First-principles data

self-supporting (112)-cut sheet of tetragonal anatase (I41/amd) TiO2 made up of 6 layers of cations, biaxially strained by -2%, no adsorbates
functional: r2SCAN+rVV10
remark: not checked against measurements
σxx of the identically strained bulk (x ∥ 5.23 Å in-plane lattice vector, tensile > 0): -5.52 GPa
in-plane stress σ orthogonal to the 5.23 Å cell vector (bulk reference at the same strain, + tensile, − compressive): -4.23 GPa
abs(σxy) of the bulk at equal strain (x ∥ 5.23 Å cell edge, xy = film plane): 0.01 GPa
in-plane surface stress τ in the direction of the 5.23 Å cell vector (positive in tension): -0.70 N/m
surface stress component perpendicular to the 5.23 Å axis (positive in tension): -0.58 N/m
magnitude of the shear component of the surface stress along the 5.23 Å axis: 0.00 N/m